Computed values

Formula  Symmetry  System  Theory  Remark  Result
HfC  Fm-3m  Zn migration by the vacancy mechanism, on Hf's site, paired with a vacancy of Hf, rich limits set by the pure elements or spontaneous vacancies, ignoring other compounds  PBEsol on r2SCAN geometries  the same calculation in r2SCAN missed its lab check; diffusion in real samples may be far faster  diffusion activation energy at the equilibrium vacancy concentration under Hf-rich conditions 11.05 eV; diffusion activation energy at the equilibrium vacancy concentration under C-rich conditions 9.83 eV
the second transition state in the aqueous cleavage of the Si-O bond of Si(OH)3-OB(OH)2 (a cluster model of borosilicate glass) by H2F3⁻  -  3 further explicit waters, etchant at 1 mol/L, associative path; at this point: Si-O breaks and 2 H transfers  B3LYP-D4/C-PCM  -  internuclear distance of the scissile Si–O bond to the leaving group 1.932 Å; imag. freq. (abs. value) 674 1/cm
hexagonal lanthanum(III) oxide  P3̄m1, #164  N_O–Al_La, lowest formation energy configuration for each q  DFT-HSE06  the supercell may bias an open shell's anisotropy; not checked against measurements  lowest principal elastic dipole moment at charge +4 and E_F = E_v (positive sign: defect expands the lattice) 1.7 eV; P_2 (principal elastic dipole components ordered P_1 ≤ P_2 ≤ P_3, positive = expansive), q = +4, E_F = E_VBM 6.8 eV; largest principal value of the elastic dipole tensor in charge state +4 with the Fermi level at the VBM (positive for lattice expansion) 15.3 eV
monoclinic ZrO2  P21/c  Al on Zr's site next to interstitial H, charge +1, spin 1/2, about C1 symmetry, nucleus: O with 1 Al at 1.96 Å and 3 Zr at 2.14 to 2.34 Å, 2.7 Å from the atom with the most spin  DFT-HSE06  a lower, rearranged state exists  site-projected net spin of p character (PAW sphere) 0.022 electrons
Ga₂O₃ in the amorphous state  -  O atom (bonded to 3 Ga at 1.85 to 2.04 Å), pristine, quenched model 8  r2SCAN with semicore states  such values missed their lab check; a learned potential made the glass  ¹⁷O quadrupolar coupling constant C_Q 5.62 MHz
bixbyite In2O3  Ia-3  W on In's site next to interstitial O, charge +1, C1 symmetry, local vibrational mode: the highest of 5, mainly a stretch of W-O  DFT-r2SCAN  its lab check passed, but had no case like this  harmonic wavenumber 854 1/cm; harmonic vibrational frequency with ¹⁸O substituted for ¹⁶O at the defect O atom 829 1/cm; harmonic vibrational frequency with one ¹⁶O atom 2.39 Å from the defect's O replaced by ¹⁸O 845 1/cm
alpha-aluminium oxide  R3̄c, #167  point defect Moᵢ, charge +1, spin 1/2, about Ci symmetry, nucleus: O with 4 Al at 1.88 to 2.14 Å and 1 Mo at 2.12 Å, 2.12 Å from the atom with the most spin, mean of 2 alike  PBEsol on HSE06 geometries  -  Fermi contact hyperfine coupling a_iso of ¹⁷O 2.08 MHz; anisotropic ¹⁷O hyperfine coupling constant b (A∥ = a + 2b) -4.15 MHz; ¹⁷O NQCC 1.72 MHz; atomic spin population (Voronoi partitioning) 0.038 electrons
Zn diffusion along the Σ17 (410)[001] symmetric tilt grain boundary in fcc Cu  -  -  DFT-PBEsol  the same calculation in r2SCAN missed its lab check  energy barrier for migration along [001] of the pair formed by Zn on a Cu site and a Cu vacancy 0.68 eV; energy barrier for migration along [14̄0] of the pair formed by Zn on a Cu site and a Cu vacancy 0.91 eV; E_m(Zn_i) along [001], interstitial or interstitialcy 0.32 eV
bare ZrN(100)  -  ordered monolayer of the thiol C6H6S (R-SH → RS* + ½ H2, R = phenyl), 3.18 molecules per nm², 1 per cell  optB88-vdW on rev-vdW-DF2 geometries  this kind of calculation missed its lab check; such changes were mostly too negative; noisy by about 0.05 eV  change in work function after coating (Δφ) 0.89 eV
GaAs (gallium(III) arsenide)  -  V_As–N_As, charge +3, atom: Ga with 1 N at 1.97 Å and 2 As at 2.45 Å, 2.0 Å from the defect  r2SCAN ΔSCF  such values missed their lab check, which had only other elements; one k-point can split like atoms by about 0.3 eV; less sure, as charge may have moved towards the hole  ΔBE(Ga 2p) vs. defect-free bulk 1.49 eV; final-state relaxation contribution to the Ga 2p BE shift from the perfect-lattice value 0.11 eV
amorphous In-Ga-Zn oxide (In:Ga:Zn = 2:1:3)  -  O atom (bonded to 1 In, 1 Ga and 2 Zn; 3.20 Å from the defect) at an O vacancy (charge 0; the missing O was bonded to 2 In, 1 Ga and 1 Zn; nearest metals In at 2.3 Å, In at 2.4 Å, Zn at 2.5 Å, Ga at 3.0 Å and Zn at 3.2 Å)  HSE06 on r2SCAN geometries  such values missed their lab check; a learned potential made the glass  ¹⁷O quadrupolar coupling constant C_Q 1.86 MHz
reaction SiH₃Cl* → SiH₂Cl* + H* on Si-terminated tetragonal WSi₂(112) precovered with 4.8 CH₃ per nm²  -  simulation cell of 1.24 nm² in the surface plane  harmonic transition-state theory on r2SCAN+rVV10//rev-vdW-DF2  the same calculation in rev-vdW-DF2 missed its lab check on clean surfaces' barriers; the surface itself rearranges; the layer rearranges into a higher form than its reference, and a lower one may exist  base-10 logarithm of the forward reaction rate constant in s⁻¹ at 200 °C -2.1; base-10 logarithm of the forward reaction rate constant in s⁻¹ at 300 °C 0.4; base-10 logarithm of the forward reaction rate constant in s⁻¹ at 400 °C 2.2; log10 of the backward rate constant in site⁻¹ s⁻¹ at 300 °C and unit coverages -1.5; log10 of the reactive sticking probability at 300 °C, assuming no blocking by the layer -13.1
bare Si(111), with adatoms and rest atoms (2×2)  -  Mo atom (in ClMoO2; bonded to 2 O and Cl, and to Si of the surface) of reacted MoO2Cl2 (split into ClMoO2 (on Si) and Cl (on Si)), coverage 0.65 per nm²  r2SCAN on r2SCAN+rVV10 geometries  the real surface's full reconstruction is left out; other products may be lower  ground-state QTAIM charge of Mo 1.36 e; ground-state μ_spin(Mo) 0.84 Bohr magnetons
4H-silicon carbide  P6₃mc, #186  Ti_Si–Si_C, 4H polytype, charge +1, spin 1/2, on the quasi-cubic site of C and the quasi-cubic site of Si, about C3v symmetry, nucleus: Si with 4 C at 1.84 to 1.98 Å and 1 Ti at 2.57 Å, 4.62 Å from the atom with the most spin, mean of 3 alike  PBEsol on HSE06 geometries  -  atomic spin population (Voronoi partitioning) 0.015 electrons
amorphous HfO2 with 6.7 OH per nm², then modified (added HF: 0.8 per nm²)  -  recoil ejection of F from the surface, F coordinated to 1 Hf of the surface, topmost atom 0.48 Å higher, F kicked straight out along the normal, lateral cell area 1.19 nm², 0 K  r2SCAN molecular dynamics  not checked against measurements; the fragment may still share charge with the slab where its flight was stopped; a learned potential made the glass  critical recoil energy 8.50 eV; ratio of threshold recoil energy to frozen-atom removal energy 1.16
clean Co(0001)  -  surface Co atom (bonded to 9 Co, and to C of the adsorbate; 0.1 Å above the adsorbate-free surface's top heavy atom) beside intact adsorbed Pt(MeCp)Me3, adsorbed at a surface density of 1.19 × 10¹⁴ per cm²  PBEsol ΔSCF on r2SCAN+rVV10 geometries  its lab check passed, but had no case like this; its calibration, in a metal, may not carry over; at best metastable, as a reacted form is lower; about the mean of a spin-split line  Co 2p3/2 core-level binding energy relative to E_F (calibrated against one experimental peak) 778.21 eV
a-In-Ga-O (cation ratio In:Ga = 1:5)  -  Ga atom (bonded to 5 O at 1.85 to 2.00 Å), pristine, quenched model 8  r2SCAN with semicore states  such values missed their lab check; a learned potential made the glass  ⁷¹Ga quadrupole coupling constant (C_Q) 13.9 MHz
gas-phase reaction SnH₃Cl + H₂ → SnH₄ + HCl  -  -  ωB97M-V//ωB97X-D3(BJ)  this method missed its lab check on activation energies  activation enthalpy at 298 K relative to the separated reactants on the singlet surface 191.6 kJ mol⁻¹
neutral aqueous hydrolysis of SiH(OH)₂-H at the Si–H bond  -  associative route in pure H₂O, 3 explicit waters in addition to the reactants  LC-ωPBE-D3(BJ)/SMD//B3LYP-D4  this method missed its lab check; in ωB97M-V/SMD it lies below a neighboring minimum, so is no barrier from that side  free energy of TS1 (Si–O formation with H transfer) relative to the isolated reactants at 25 °C 73.5 kJ mol⁻¹
gas-phase reaction Al(NH₂)F₂ + NH₃ → Al(NH₂)₂F + HF  -  -  PBE0-D3(BJ)//ωB97X-D3(BJ)  -  Δ_rH(298 K) 88.0 kJ mol⁻¹
boron-doped 3C-SiC (F-43m) with [B_Si] = 7.6×10²⁰ cm⁻³ (1.56% of that sublattice)  -  neutral dopants in a periodic supercell, undoped r2SCAN lattice parameters, without SOC  DFT-r2SCAN  the same calculation in HSE06 missed its lab check  plasma effective mass of holes (undoped host, rigid bands, same carrier density) 0.688 m0; unscreened free-carrier plasma energy from rigid emptying of the undoped host's valence bands to the same hole concentration 1.23 eV
amorphous InGaZnO_x (In/Ga/Zn molar ratio 2/3/1)  -  Ga atom (neighbours O at 1.83, 1.86, 1.87 and 1.93 Å; nearest metal In at 2.90 Å), pristine, quenched model 3  LAK ΔSCF on r2SCAN geometries  not checked against measurements; a learned potential made the glass  Ga 2p BE shift vs. mean Ga BE of the defect-free film -0.17 eV
the gas-phase abstraction SiH2Cl2 + F → SiHCl2 + HF  -  -  r2SCAN-D4 on a saddle from the learned potential OrbMol-v2  not checked against measurements; DFT didn't confirm this saddle  doublet transition-state energy without ZPE, relative to the free reactants -8.8 kJ mol⁻¹
H₃PO₄ attack on a Sc(OH)F(H₂O)-NHSc(OH)₂(H₂O) cluster representing ScN with Sc–N bond rupture in aqueous medium  -  pathway with the entering group first bound to the metal, at 1 M etchant with 3 more explicit waters  LC-ωPBE-D3(BJ)/SMD//B3LYP-D4  this method missed its lab check; includes the metal's uptake of water; the metal may hold too few waters; forms with a further bridge, which can be much lower, were left out  Gibbs free energy of the reactant complex relative to the separated reactants at 25 °C -119.8 kJ mol⁻¹; first transition-state free energy referenced to the reactants at infinite separation (scandium–oxygen bond formation, 25 °C) -103.8 kJ mol⁻¹; ΔG of the intermediate vs. separated reactants (bond intact, new ligand other than H2O on the metal, 25 °C) -153.9 kJ mol⁻¹; ΔG‡ of the second TS (Sc–N scission with H transfer, 25 °C) measured from the separated reactants -102.6 kJ mol⁻¹; Gibbs free energy change from the separated reactants to the product complex at 25 °C -218.9 kJ mol⁻¹
TiAl₃ (titanium trialuminide)  I4/mmm, #139  vacancy-mediated migration of Nb, starting from an Nb_Al–V_Al pair, whose minimum-energy arrangement puts Nb on the Ti sublattice  PBEsol on r2SCAN geometries  not checked against measurements; the host rearranges differently round the pair and the lone vacancy  solute–vacancy binding energy (positive = attractive) 0.48 eV
ZrSiO₄ (zirconium orthosilicate)  I4₁/amd, #141  F_O–Al_Si, charge -1, spin 1/2, about Cs symmetry, nucleus: Al with 3 O at 1.70 to 1.71 Å and 1 F at 1.74 Å, part of the defect, 3.86 Å from the atom with the most spin  r2SCAN on HSE06 geometries  the isotropic part lacks core polarization  isotropic hyperfine parameter a for ²⁷Al 0.01 MHz; ²⁷Al anisotropic hyperfine constant b (A∥ = a + 2b) 0.23 MHz
aqueous cleavage of the Si-H bond of Si-H at a corner of a ten-atom cage cut from silicon and capped with H, as on a (111) face (a cluster model of silicon) by HF with H3O⁺  -  1 M pre-complexed etchant, +3 explicit H2O, direct reaction, no adduct formed  ωB97M-V/C-PCM//B3LYP-D4  this method missed its lab check  Gibbs energy of activation at 25 °C taken as the largest increase from the reactants or any preceding minimum 160.1 kJ mol⁻¹; log10 k (Eyring, per bond, k in s⁻¹, 25 °C, 1 M preassociated etchant) -15.3
the reaction Hf(CH3)2(NH3)Cp2* → Hf(CH3)2Cp2* + NH3* on Hf/N-terminated HfN(100)  -  -  rev-vdW-DF2  this method puts whole depositions too far uphill; an adsorbate's ring lies on the surface, and has nearly left its metal; an adsorbed state has a lower form, perhaps behind a barrier  ΔE_rxn (species adsorbed separately) 0.57 eV
gaseous Ir(CO)(CNMe)  -  name: carbonyl(methyl isocyanide)iridium  binary-encounter-Bethe (BEB) theory on G0W0 levels//ωB97X-D3(BJ)  not checked against measurements  electron-impact total ionization cross section (TICS) at 50 eV 17.5 Å²; electron-impact total ionization cross section (TICS) at 70 eV 18.3 Å²; electron-impact total ionization cross section (TICS) at 100 eV 17.8 Å²; electron-impact total ionization cross section (TICS) at 200 eV 14.2 Å²; electron-impact total ionization cross section (TICS) at 500 eV 8.46 Å²; electron-impact total ionization cross section (TICS) at 1000 eV 5.15 Å²
ordered Hf₀.₅Zr₀.₅O₂  Pc, #7  V_O–Y_Zr, polar orthorhombic phase, alternating Hf/Zr (001) layers, charge state +2, S = 1/2, O site coordinated by 1 Hf and 2 Zr (average distance 2.11 Å), approximately C1 symmetry  PBEsol on HSE06 geometries  -  net unpaired spin on all hafnium atoms combined -0.02 electrons; net unpaired spin on all oxygen atoms combined 1.02 electrons; net unpaired spin on all yttrium atoms combined 0.00 electrons; net unpaired spin on all zirconium atoms combined -0.01 electrons
gas-phase dissociative electron attachment e⁻ + In(OH)(Me-amd)2 → In(Me-amd)2 + OH⁻  -  Me-amd: N,N'-dimethylacetamidinato  r2SCAN-D4//ωB97X-D3(BJ)  not checked against measurements  0 K thermochemical threshold energy 2.15 eV
Ge_2O≡Ge• dangling bond with added SH, near the Al₂O₃/Ge(001) interface  -  0.8 Å beneath the top (001) surface of Ge in contact with Al₂O₃, interface 1  DFT-r2SCAN  one site in one model; the site was built around H, so may be tight; a lower structure may be missing; not checked against measurements  passivation reaction energy (negative if exothermic) exchanging atoms with orthorhombic S8 and H2 molecules (Fermi level at mid-gap of Ge) -0.90 eV; reaction energy ΔE of defect + H₂S → passivated defect + 1/2 H₂ (Fermi level at Ge midgap, negative when exothermic) -0.61 eV